(CO2)(SO2F2) [P-421m] / r²SCAN+rVV10 (remark: no self-trapped carrier was found) / self-trapping energy for holes 0.00 eV
Ga2Sr2O5 [P21/c] / r²SCAN / self-trapping energy for holes 0.90 eV / ε_STH − ε_VBM 2.32 eV
K2SH2Se [Pm] / r²SCAN / self-trapping energy for holes 0.61 eV / ε_STH − ε_VBM 2.19 eV
InK3S3 [C2/m] / r²SCAN / self-trapping energy for holes 0.51 eV / ε_STH − ε_VBM 1.45 eV
paracelsian (Al2BaSi2O8) / r²SCAN / self-trapping energy for holes 0.93 eV / ε_STH − ε_VBM 2.30 eV
ZrO3H2 [P21/c] / r²SCAN+rVV10 / self-trapping energy for holes 1.06 eV / ε_STH − ε_VBM 2.68 eV / depth of the self-trapped hole level on O 2.68 eV
SrO [P63/mmc] / r²SCAN / self-trapping energy for holes 0.42 eV / ε_STH − ε_VBM 1.22 eV
Au2BaO4 [I41/a] / r²SCAN (remark: no self-trapped carrier was found) / self-trapping energy for holes 0.00 eV
IrGaO3 [R-3] / r²SCAN / self-trapping energy for holes 0.32 eV / ε_STH − ε_VBM 0.80 eV
H3P7O9 [P1] / r²SCAN+rVV10 / self-trapping energy for holes 0.55 eV / ε_STH − ε_VBM 1.35 eV
TaMgLaPbO6 [R3] / r²SCAN / self-trapping energy for holes 0.57 eV / ε_STH − ε_VBM 1.51 eV
GaSi22O48As [C2] / r²SCAN / self-trapping energy for holes 1.18 eV / ε_STH − ε_VBM 2.68 eV
Rb2CO3 [P21/c] / r²SCAN+rVV10 / self-trapping energy for holes 0.83 eV / ε_STH − ε_VBM 1.75 eV
Ge5NbOF15 [P1] / r²SCAN+rVV10 / self-trapping energy for holes 1.48 eV / ε_STH − ε_VBM 3.27 eV
trigonal Mo2HfO8 [P-31c] / r²SCAN+rVV10 / self-trapping energy for holes 0.95 eV / ε_STH − ε_VBM 2.39 eV
B2O3 [P63/m] / r²SCAN+rVV10 / self-trapping energy for holes 0.85 eV / ε_STH − ε_VBM 2.27 eV